DFT results

tetragonal CaZn4Ge3 [P4/mmm], neutral oxygen at an interstitial site (O_{i}), 32-site supercell, all Δμ = 0 relative to the elemental phases / r2SCAN+D3(BJ) / energy of formation: -0.5 eV
orthorhombic Ca3Zn [Cmcm], neutral zinc self-interstitial (Zn_{i}), 24-site supercell, μ_Ca at the Ca-rich limit / r2SCAN+D3(BJ) (remark: doubtful) / energy of formation: 0.6 eV
trigonal ZrTi3Sb2P2 [P3m1], neutral zirconium antisite on the antimony site (Zr_{Sb}) (next to 3 Ti and 3 Zr), 32-site supercell, all Δμ = 0 relative to the elemental phases / LAK (remark: doubtful: it includes the strain energy of another functional's geometry) / energy of formation: 3.6 eV
BaCaZnTe3 [Cmcm], neutral Te vacancy (5-fold site), 36-atom cell, from the pure elements / AM05 (remark: doubtful: it includes the strain energy of another functional's geometry) / energy of formation: 2.5 eV